DFT results

BEEF-vdW on rev-vdW-DF2 geometries predicts that an ordered monolayer of the carboxylic acid C7HF5O2 (R-COOH → RCOO* + ½ H2, R = pentafluorophenyl) on uncoated TiN(100) substrate (remark: not checked against measurements; a small difference, which magnifies errors) has a differential reaction energy per molecule from 2.80 to 3.20 molecules/nm² (negative = favorable) of -2.5 eV and a differential reaction energy per molecule from 3.20 to 3.74 molecules/nm² (negative = favorable) of -3.5 eV. rev-vdW-DF2 predicts that an ordered monolayer of the phosphonic acid C6H6F9O3P (R-PO(OH)2 → RPO3H* + H*, R = 1H,1H,2H,2H-perfluorohexyl, H* on a surface anion) on uncoated GaN(10-10) substrate (remark: not checked against measurements; a small difference, which magnifies errors; at one density or more, protons moved, so the layer isn't quite the equation's product) has a differential reaction energy per molecule from 2.03 to 2.43 molecules/nm² (negative = favorable) of -4.9 eV and a differential reaction energy per molecule from 2.43 to 3.04 molecules/nm² (negative = favorable) of -6.1 eV. BEEF-vdW on rev-vdW-DF2 geometries predicts that an ordered monolayer of the carboxylic acid C8H8O2 (R-COOH → RCOO* + H*, R = benzyl, H* on a surface anion) on bare (101) surface of anatase TiO2 (remark: not checked against measurements; a small difference, which magnifies errors) has a differential reaction energy per molecule from 2.58 to 3.45 molecules/nm² (negative = favorable) of -1.0 eV and a differential reaction energy per molecule from 3.45 to 5.17 molecules/nm² (negative = favorable) of 0.0 eV. r²SCAN+rVV10 on rev-vdW-DF2 geometries predicts that an ordered monolayer of the thiol C4H10S (R-SH → RS* + H*, R = butyl, H* on a surface anion) on hexagonal La2O3, clean (0001) surface (remark: not checked against measurements; a small difference, which magnifies errors; at one density or more, includes a rearrangement of the surface) has a differential reaction energy per molecule from 2.99 to 3.74 molecules/nm² (negative = favorable) of -2.8 eV and a differential reaction energy per molecule from 3.74 to 4.99 molecules/nm² (negative = favorable) of -0.1 eV. BEEF-vdW on rev-vdW-DF2 geometries gives an ordered monolayer of the phosphonic acid C4H11O3P (R-PO(OH)2 → RPO3H* + ½ H2, R = butyl) on bare Al(111) (remark: not checked against measurements; a thicker slab binds a little more weakly; a small difference, which magnifies errors) a differential reaction energy per molecule from 3.63 to 4.15 molecules/nm² (negative = favorable) of -2.8 eV and a differential reaction energy per molecule from 4.15 to 4.84 molecules/nm² (negative = favorable) of -1.0 eV. r²SCAN+rVV10 on rev-vdW-DF2 geometries gives an ordered monolayer of the phosphonic acid C10H6F17O3P (R-PO(OH)2 → RPO3* + H2, R = 1H,1H,2H,2H-perfluorodecyl) on clean platinum (111) surface (remark: not checked against measurements; a small difference, which magnifies errors) a differential reaction energy per molecule from 2.50 to 3.00 molecules/nm² (negative = favorable) of -1.6 eV and a differential reaction energy per molecule from 3.00 to 3.75 molecules/nm² (negative = favorable) of -1.0 eV. BEEF-vdW on rev-vdW-DF2 geometries gives an ordered monolayer of the carboxylic acid C9H18O2 (R-COOH → RCOO* + H*, R = octyl, H* on a surface anion) on uncoated MgO(100) substrate (remark: not checked against measurements; a small difference, which magnifies errors) a differential reaction energy per molecule from 3.25 to 3.79 molecules/nm² (negative = favorable) of -1.6 eV and a differential reaction energy per molecule from 3.79 to 4.55 molecules/nm² (negative = favorable) of -2.5 eV. optB88-vdW on rev-vdW-DF2 geometries gives an ordered monolayer of the thiol C11H25NS (R-SH → RS* + ½ H2, R = 11-aminoundecyl) on uncoated RuAl(110) substrate (remark: not checked against measurements; r2SCAN+rVV10's magnetism here may be an artefact; a small difference, which magnifies errors) a differential reaction energy per molecule from 3.19 to 3.99 molecules/nm² (negative = favorable) of -3.8 eV and a differential reaction energy per molecule from 3.99 to 5.32 molecules/nm² (negative = favorable) of -2.8 eV. BEEF-vdW on rev-vdW-DF2 geometries predicts that an ordered monolayer of the phosphonic acid C11H26NO3P (R-PO(OH)2 → RPO3H* + ½ H2, R = 11-aminoundecyl) on bare Mo(110) (remark: not checked against measurements; a small difference, which magnifies errors) has a differential reaction energy per molecule from 3.58 to 4.09 molecules/nm² (negative = favorable) of -4.2 eV and a differential reaction energy per molecule from 4.09 to 4.77 molecules/nm² (negative = favorable) of -3.2 eV. optB88-vdW on rev-vdW-DF2 geometries gives an ordered monolayer of the alcohol C10H5F17O (R-OH → RO* + H*, R = 1H,1H,2H,2H-perfluorodecyl, H* on a surface anion) on uncoated AlN(10-10) substrate (remark: not checked against measurements; a small difference, which magnifies errors) a differential reaction energy per molecule from 2.16 to 2.59 molecules/nm² (negative = favorable) of -4.3 eV and a differential reaction energy per molecule from 2.59 to 3.24 molecules/nm² (negative = favorable) of -4.0 eV. optB88-vdW on rev-vdW-DF2 geometries gives an ordered monolayer of the carboxylic acid C12H24O3 (R-COOH → RCOO* + ½ H2, R = 11-hydroxyundecyl) on clean gold (111) surface (remark: not checked against measurements; without the herringbone reconstruction; a small difference, which magnifies errors) a differential reaction energy per molecule from 3.92 to 4.58 molecules/nm² (negative = favorable) of -1.0 eV and a differential reaction energy per molecule from 4.58 to 5.49 molecules/nm² (negative = favorable) of -1.9 eV. optB88-vdW on rev-vdW-DF2 geometries predicts that an ordered monolayer of the carboxylic acid C12H22O2 (R-COOH → RCOO* + ½ H2, R = undec-10-enyl) on clean ruthenium (0001) surface (remark: not checked against measurements; a small difference, which magnifies errors) has a differential reaction energy per molecule from 3.97 to 4.54 molecules/nm² (negative = favorable) of -3.1 eV and a differential reaction energy per molecule from 4.54 to 5.29 molecules/nm² (negative = favorable) of -2.0 eV. optB88-vdW on rev-vdW-DF2 geometries predicts that an ordered monolayer of the carboxylic acid C13H23F3O2 (R-COOH → RCOO* + ½ H2, R = 12,12,12-trifluorododecyl) on clean copper (100) surface (remark: not checked against measurements; a small difference, which magnifies errors) has a differential reaction energy per molecule from 3.16 to 3.94 molecules/nm² (negative = favorable) of -2.7 eV and a differential reaction energy per molecule from 3.94 to 4.51 molecules/nm² (negative = favorable) of -2.1 eV. optB88-vdW on rev-vdW-DF2 geometries predicts that an ordered monolayer of the carboxylic acid C13H10O2 (R-COOH → RCOO* + H*, R = biphenyl-4-yl, H* on a surface anion) on clean wz-ZnO(10-10) surface (remark: not checked against measurements; a small difference, which magnifies errors) has a differential reaction energy per molecule from 2.39 to 2.98 molecules/nm² (negative = favorable) of -3.7 eV and a differential reaction energy per molecule from 2.98 to 3.98 molecules/nm² (negative = favorable) of -2.3 eV. r²SCAN+rVV10 on rev-vdW-DF2 geometries predicts that an ordered monolayer of the thiol C18H38S (R-SH → RS* + ½ H2, R = octadecyl) on clean tantalum (110) surface (remark: not checked against measurements; a small difference, which magnifies errors) has a differential reaction energy per molecule from 3.72 to 4.35 molecules/nm² (negative = favorable) of -3.7 eV and a differential reaction energy per molecule from 4.35 to 5.21 molecules/nm² (negative = favorable) of -3.7 eV. BEEF-vdW on rev-vdW-DF2 geometries gives an ordered monolayer of the alkyne C14H26 (Si-H* + R-C≡CH → Si-CH=CHR*, R = dodecyl) on Si(110), with one H on each top Si atom (remark: not checked against measurements; a small difference, which magnifies errors) a differential reaction energy per molecule from 3.19 to 4.79 molecules/nm² (negative = favorable) of -2.2 eV.